DFT results

## gaseous InH2(NEt2), name: (diethylamido)dihydridoindium
ωB97M-V//ωB97X-D3(BJ) results
In 5p share of the extra electron's orbital in the relaxed anion: 59 %
In 5s share of the extra electron's orbital in the relaxed anion: 16 %
H 1s share of the extra electron's orbital in the relaxed anion: 10 %
N 2p share of the extra electron's orbital in the relaxed anion: 9 %
share of the extra electron's orbital in the relaxed anion that lies outside the free atoms' occupied shells: 5 %
root-mean-square radius of the extra electron's orbital in the relaxed anion: 2.3 Å